First-principles data

compound, space group, theory, result
Sr2Re2O3N3, R-3m, DFT (r2SCAN), lowest principal plasma energy 2.98 eV; α_sol (flat surface) 45 %; quasi-static Q_LSPR (−ε1/ε2) at 633 nm 0.00; power reflection coefficient at 633 nm 47 %
CaMg2I3Br3, P31m, r²SCAN+rVV10, cell volume per atom 32.3 Å³/atom
ScAlCO, "P6₃mc, No. 186", DFT (r2SCAN), ρ 3.58 g cm⁻³; ΔE vs. competing phases -36 meV atom⁻¹; E_coh 6.45 eV/atom
Lu₃B₂N₂, "R3̄m, No. 166", DFT (r2SCAN), total magnetic moment per atom 0.00 μ_B/atom
ordered Ba₀.₅Ca₀.₅SiO₃, "P4/mmm, No. 123", DFT (r2SCAN), ρ 5.47 g cm⁻³; E_coh 5.94 eV/atom
ZrNiP, "Pnma, No. 62", DFT (PBEsol), total magnetic moment per atom 0.00 μ_B/atom
La₂PdSb₂, "P6̄m2, No. 187", r²SCAN+rVV10, total magnetic moment per atom 0.00 μ_B/atom
Li₃Pd₂ZnSi₂, "R3m, No. 160", DFT (r2SCAN), cell volume per atom 13.1 Å³/atom